1. C16H16N2O3S (space group P-1, No. 2): r2SCAN+rVV10 shortest H–N distance 1.02 Å, shortest C–H distance 1.08 Å, shortest C–O distance 1.23 Å, shortest C–N distance 1.33 Å, nearest-neighbour C–C distance 1.38 Å, shortest C–S distance 1.68 Å
2. SrNi4B4 (space group P42/n): r2SCAN absorptive part of the interband relative permittivity at 3 eV 9.9, absorptive part of the interband relative permittivity at 5 eV 6.8
3. CrF6In (space group C2/m, No. 12): r2SCAN+U+rVV10 shifted to the HSE06 gap real part of the refractive index for E ∥ b at 589 nm 1.52, refractive index at 589 nm at 38° to the c axis 1.55, index of refraction at 51° to the a-axis for a wavelength of 589 nm 1.60
4. Hf4Zr4In3 (space group Immm): r2SCAN mean Bader effective charge QB of Hf 0.21 e, mean Bader effective charge QB of Zr 0.62 e, mean Bader effective charge QB of In -1.10 e
5. PbRb (space group I4_1/acd, No. 142): r2SCAN calculated energy gap 0.74 eV
6. Fe2O(CO3)2 (space group P321): r2SCAN+U shortest C–O distance 1.28 Å, shortest Fe–O distance 1.76 Å
7. CaCdK2Sb2 (space group P-4m2, No. 115): r2SCAN+rVV10 Sb quadrupolar coupling magnitude 344 MHz, highest zero-field quadrupole resonance frequency of the Sb nuclei 95.8 MHz
8. Ag2AlMg2 (space group C2/c, No. 15): r2SCAN (remark: metallic, and in good metals electrons carry most of the heat) B/G ratio 1.89, longitudinal speed of sound 4.37 km s⁻¹, sound velocity vT (shear mode) 2.44 km s⁻¹, average sound velocity 2.71 km s⁻¹, Debye temperature (ΘD) 308 K, amorphous limit of the lattice thermal conductivity 0.75 W/(m K)
9. Fe2P2O7·2H2O (space group P2_1/c, No. 14): r2SCAN+U stiffness matrix element C44 43.6 GPa, stiffness matrix element C55 27.3 GPa, stiffness matrix element C66 26.0 GPa, stiffness matrix element C15 -6.9 GPa, stiffness matrix element C25 -9.2 GPa, stiffness matrix element C35 -3.6 GPa
10. In3Pu (space group Pm-3m, No. 221): r2SCAN absorption cross section per particle volume (C_abs/V) for a small sphere immersed in water, 400 to 700 nm 14 μm²/μm³, absorption cross section per particle volume (C_abs/V) for a small sphere immersed in water, 700 to 1350 nm 3.1 μm²/μm³
11. InPuVCl6 (space group P-31c): r2SCAN+U number of electrons in occupied 3d states per V atom 3.6, normalized first moment of the occupied V 3d projected density of states about the VBM -0.84 eV, number of electrons in occupied 3p states per Cl atom 5.4, normalized first moment of the occupied Cl 3p projected density of states about the VBM -3.47 eV
12. IrPtV6 (space group Pm-3, No. 200): r2SCAN mean Bader effective charge QB of V 0.79 e, mean Bader effective charge QB of Ir -2.43 e, mean Bader effective charge QB of Pt -2.30 e